triclinic Br6 Pd1 Se2 (space group P-1, triclinic); DFT-HSE06; calculated least direct gap: 2.33 eV